Computed values

| crystal | space group | case | method | remark | result |
|---|---|---|---|---|---|
| CrCS | Pmn2₁ | (100) surface, 4.3 Å slab | GGA-PBEsol | doubtful | calculated band gap 0.1 eV |
| AgAl | I4₁/amd | (001) surface, 12.5 Å slab | r²SCAN | doubtful: it includes the strain energy of another functional's geometry | surface energy 1.1 J/m2 |
| ZrSSe | P3̄m1 | nanosheet, N = 3 layers | rev-vdW-DF2 | - | electron affinity 5.4 eV |
| tetragonal hafnium dihydride | - | (100) surface, 6.9 Å slab | GGA-PBEsol | - | density of states within about 0.2 eV of the Fermi level 0.336 states/eV per atom |
| LaSbO4 | Pbcn | (010) surface, 12.9 Å film | PBE+D3 | - | surface energy 1.2 J/m2 |
| HfGe₂SiO₈ | Pm | - | r2SCAN+rVV10 | - | electron effective mass 0.45 m_e |
| Cd6Se5Te | P3m1 | In substituting for Cd (site 3 of 6), 1 in 18 | LDA | doubtful: the moment doesn't fit the electron count, so bands are partly filled on this k-mesh | net spin moment of the cell 0.532 μB; largest spin moment on one atom 0.169 μB |
| GaAl₂As₃ | - | (100)-oriented film, ~10 Å slab cut parallel to {110} of the cubic parent structure, with Sb occupying the outermost As sites | HSE06@PBE | - | calculated band gap 1.0 eV |